* La3ScO (R-3m), S substituting for O, 1 in 7: GGA-PBEsol average DOS within approximately ±0.4 eV of the Fermi level 1.058 states/eV per atom
* ScAuIn5 (P4/mmm): SG4 average DOS within approximately ±0.4 eV of the Fermi level 0.463 states/eV per atom
* Fe2AlSi (Pm-3m), neutral missing silicon atom (site 1 of 2), cell size N_atoms = 32: TM average DOS within approximately ±0.4 eV of the Fermi level 0.551 states/eV per atom, spin polarization ratio near the Fermi energy -46.03 %, total spin moment ms of the cell 8.122 Bohr magnetons, maximum site-projected spin moment 1.098 Bohr magnetons
* BaAgIn6 (P4/mmm), neutral missing barium atom, cell size N_atoms = 32: PBEsol+D3(BJ) average DOS within approximately ±0.4 eV of the Fermi level 0.362 states/eV per atom
* Sc3NiAl5 (P31m): HISS average DOS within approximately ±0.4 eV of the Fermi level 0.237 states/eV per atom
* GaAl4Se7 (Pmn21): GGA-PBEsol (remark: doubtful: the average over energy may be far from the value at the Fermi level itself, and can even change the other way) average DOS within approximately ±0.4 eV of the Fermi level 0.226 states/eV per atom
* WPt12Al3 (P4/mmm), Pb substituting for Al (site 1 of 2), 1 in 6: r²SCAN average DOS within approximately ±0.4 eV of the Fermi level 0.474 states/eV per atom
* Fe4CoPt3 (C2/m): GGA-PBEsol average DOS within approximately ±0.4 eV of the Fermi level 0.949 states/eV per atom, spin polarization ratio near the Fermi energy -30.89 %, maximum site-projected spin moment 2.793 Bohr magnetons